MgNi$_{2}$In in P6$_{3}$/mmc, #194 | DFT (PBEsol) (remark: without LO-TO splitting) | highest zone-center phonon frequency: 320 cm-1
TiTa$_{5}$W$_{6}$ in Immm, #71 | DFT (PBEsol) (remark: without LO-TO splitting) | highest zone-center phonon frequency: 268 cm-1
ordered Sc$_{0.5}$In$_{0.5}$N in Pmma, #51 | MACE-MPA-0 (machine-learned potential) (remark: without LO-TO splitting) | highest zone-center phonon frequency: 538 cm-1
Pd$_{4}$Au$_{3}$Sn in I4/mmm, #139 | DFT (PBEsol) (remark: without LO-TO splitting) | highest zone-center phonon frequency: 194 cm-1
CoPdNi$_{2}$ in I$\bar{4}$m2, #119 | PET-OMat-S (machine-learned potential) (remark: without LO-TO splitting) | highest zone-center phonon frequency: 250 cm-1
HfPtZn in Cmcm | PET-MAD-S 1.6 (machine-learned potential) (remark: without LO-TO splitting) | highest zone-center phonon frequency: 230 cm-1
Fe$_{3}$Ir in R$\bar{3}$m, #166 | DFT (PBEsol) (remark: without LO-TO splitting) | highest zone-center phonon frequency: 303 cm-1
ScAl$_{5}$N$_{6}$ in P31m, #157 | MACE-MPA-0 (machine-learned potential) (remark: without LO-TO splitting) | highest zone-center phonon frequency: 746 cm-1
Mg$_{4}$Rh$_{2}$Ag$_{3}$ in P$\bar{3}$m1, #164 | PET-MAD-S 1.6 (machine-learned potential) (remark: without LO-TO splitting) | highest zone-center phonon frequency: 305 cm-1
Sc$_{3}$CuAl$_{2}$ in P4/mmm, #123 | DFT (PBEsol) (remark: without LO-TO splitting) | highest zone-center phonon frequency: 291 cm-1
VB$_{3}$ in R$\bar{3}$m, #166 | DFT (PBEsol) (remark: without LO-TO splitting) | highest zone-center phonon frequency: 1012 cm-1
Cu$_{2}$SiSe$_{4}$ in I$\bar{4}$2m, #121 | PET-OMat-S (machine-learned potential) (remark: without LO-TO splitting) | highest zone-center phonon frequency: 381 cm-1
Sc$_{4}$InBiN$_{2}$ in P$\bar{6}$m2, #187 | DFT (PBEsol) (remark: without LO-TO splitting) | highest zone-center phonon frequency: 474 cm-1
In$_{2}$ZrTe$_{3}$ in C2/m, #12 | PET-OMat-S (machine-learned potential) (remark: without LO-TO splitting) | highest zone-center phonon frequency: 173 cm-1
Mg2Rh2Zn in P4/mbm | PET-OMat-S (machine-learned potential) (remark: without LO-TO splitting) | highest zone-center phonon frequency: 304 cm-1
La$_{2}$Rh$_{2}$Au in P4/mbm, #127 | SevenNet-l3i5 (machine-learned potential) (remark: without LO-TO splitting) | highest zone-center phonon frequency: 145 cm-1